Computed values

According to PBE0, the Sc_{Hf}–Y_{Hf} complex in HfZrO4 (Pc, no. 7) (long-range-ordered alloy) (remark: the host may rearrange around Sc_Hf–Y_Hf(+1)) has an ε(1+/0) − E_v of 0.98 eV.
According to HSE06 hybrid DFT, the Re_{Mo}–Se_{S} complex in 2H-MoS2 (P6_3/mmc, no. 194) has a total magnetic moment in charge state +1 of 0 Bohr magnetons, a total magnetic moment in charge state 0 of 1 Bohr magnetons and a total magnetic moment in charge state -1 of 0 Bohr magnetons.
According to r2SCAN+rVV10, a self-trapped electron in C20H4F10O6 (P2_1/c, no. 14) has a self-trapping energy of 0.97 eV, a level depth from the CBM (E_CBM − E) of 2.93 eV, a lattice distortion energy of 1.96 eV and a hopping barrier of 0.81 eV.
At the r2SCAN meta-GGA level, La and Nb on each other's sites in La3NbO7 (Cmcm, no. 63) (charge: 0) shows a ΔE for site exchange of a nearby atom pair of 2.26 eV.